Calculated properties

Formula  System  experiment  Theory  Harmonic mean of the directional hole effective masses [m₀]  E(ε) − E(0) [meV atom⁻¹]  Mean biaxial stress (tension positive) [GPa]
alpha-germanium telluride  biaxially strained by +1.6% in the (11-20) plane, cell otherwise fixed  GeTe (R3m): hole mass = 0.3 m_e (2e+20 carriers per cm³, density-of-states)  LDA  0.164  4.402  1.618